Simulation summary

4H-SiC in P63mc, Ta at an interstitial site (Ta_{i}), spin-polarized, total moment 1 μB at charge state +2 and 0 μB at charge state +1 by DD-r2SCAN + one-dimensional multiphonon theory with HSE06 coupling (remark: from an extrapolated curve; other routes probably dominate; such values missed their lab check badly, and real capture can be far faster) => electron-capture cross section of the +2 charge state at 300 K, direct multiphonon process 1.2e-21 cm²
c-In2O3, P substitutional on O (P_{O}), spin-polarized, total moment 1 μB at charge state +2 and 0 μB at charge state +1 by r2SCAN + one-dimensional multiphonon theory with HSE06 coupling (remark: it has rearranged away from the named sites; one charge is never the lowest (negative U); the host also self-traps holes; the repulsion is overstated; such values missed their lab check badly, and real capture can be far faster) => direct non-radiative multiphonon capture cross-section for holes at 300 K, defect initially in charge state +1 9.2e-22 cm²
α-quartz SiO2, N at an interstitial site (N_{i}), spin-polarized, total moment 0 μB at charge state +1 and 1 μB at charge state 0 by HSE06 + one-dimensional multiphonon theory (remark: depends on where the coupling is taken; such values missed their lab check badly, and real capture can be far faster) => direct non-radiative multiphonon capture cross-section for holes at 300 K, defect initially in charge state 0 1.9e-16 cm², direct non-radiative multiphonon capture cross-section for holes at 150 K, defect initially in charge state 0 2.2e-16 cm², direct non-radiative multiphonon capture cross-section for holes at 450 K, defect initially in charge state 0 2.1e-16 cm², hole trapping coefficient at 300 K via direct multiphonon emission, trap charge state 0 prior to capture 1.1e-09 cm³/s, apparent activation energy Eσ for hole capture at charge 0, from the cross-section near 300 K 0.00 eV
α-Al2O3 in R-3c, Br on O's site, net spin 2 μB at charge +3 and 1 μB at charge +2 by HISS + one-dimensional multiphonon theory with HSE06 coupling (remark: one charge is never the lowest (negative U); the spin is unsure; the repulsion is overstated; such values missed their lab check badly, and real capture can be far faster) => direct non-radiative multiphonon capture cross-section for holes at 300 K, defect initially in charge state +2 3.1e-22 cm²